Within HSE06, the (101) face of orthorhombic Rb$_7$Au$_5$O$_2$ (rubidium gold oxide) (Immm, #71) (terminated by a half-occupied layer of Rb over Au, from the bulk band edges) is found to have an ionization energy of 3.09 eV.
monoclinic Co$_2$O$_3$H$_3$Cl (110) (C2/m, #12) (terminated by a half-occupied layer of Co over H) was studied in r2SCAN+U, where its E$_{SS}$ − E$_V$ (filled surface states) equals 0.12 eV, its energy of the lowest unoccupied surface state below the CBM equals 0.80 eV and its direction-averaged surface stress (tensile positive) equals 0.3 N/m.
Within HSE06, a N-on-O substitution (N$_{\mathrm{O}}$) in orthorhombic VBiO$_4$ (Wyckoff 8d, x = 0.15, y = 0.31, z = 0.04) is found to have a transition level ε(3+/2+) measured from the VBM of 1.48 eV and a transition level ε(3+/2+) measured down from the CBM of 2.25 eV.
Within r2SCAN, the (110) face of cubic Ti$_4$Ni$_2$O (titanium nickel oxide) (Fd$\bar{3}$m, #227) (terminated by 2 Ti over TiO and, on the other side, terminated by Ni over Ti$_3$Ni$_2$O) is found to have an average surface energy of the two slab faces of 2.45 J m⁻² and a mean direction-averaged surface stress (tensile positive) of 1.9 N/m.
Ca on Mg's site in CaMgSi (Pnma) (in the growth that favours it most) was studied in r2SCAN with HSE06 band edges, where its charge-state 0 formation energy (E$_F$ at the VB maximum) equals 0.36 eV.
An interstitial Mo atom (Mo$_{\mathrm{i}}$) in rhombohedral ordered PbZr$_{0.5}$Ti$_{0.5}$O$_3$ (R3m, #160) was studied in r2SCAN with HSE06 band edges (remark: further charges may be stable), where its N$_{unpaired}$ (q = +6) equals 0.00, its N$_{unpaired}$ (q = +5) equals 1, its N$_{unpaired}$ (q = +4) equals 2, its N$_{unpaired}$ (q = +2) equals 4, its N$_{unpaired}$ (q = +1) equals 3 and its N$_{unpaired}$ (q = 0) equals 2.
Within r2SCAN, a random mixed crystal of V$_{0.25}$Mo$_{0.75}$P$_4$ (C2/c, #15) is found to have a volume of 16.3 Å^3/atom.
A random mixed crystal of Sr(In$_{0.125}$Y$_{0.875}$)$_2$O$_4$ (Pnma, #62) was studied in r2SCAN, where its average nearest-neighbor distance d(In–O) equals 2.24 Å and its average nearest-neighbor distance d(Y–O) equals 2.29 Å.
orthorhombic Ti-W compound TiW$_3$ (001) (Immm, #71) (terminated by W over W) was studied in r2SCAN, where its WF equals 5.00 eV.
Li on Zn's site next to Li on Zn's site in InGaZnO4 (P2/m) (an ordered alloy) was studied in r2SCAN, where its lowest energy found at a separation of 4.61 Å relative to the nearest-neighbor pair (charge state -2) equals -0.10 eV and its lowest energy found at a separation of 4.68 Å relative to the nearest-neighbor pair (charge state -2) equals -0.08 eV.
tetragonal MgAg$_2$GeTe$_4$ (001) (I$\bar{4}$2m, #121) (terminated by a half-occupied layer of Ag over 2 Te) was studied in r2SCAN+rVV10, where its displacement of surface silver atoms away from the middle of the slab equals -1.31 Å.
Within HSE06, an interstitial H atom (H$_{\mathrm{i}}$) in trigonal Hf$_2$N$_2$S (P$\bar{3}$m1, #164) is found to have a transition level ε(+/-) measured from the VBM of 1.29 eV and a transition level ε(+/-) measured down from the CBM of 0.48 eV.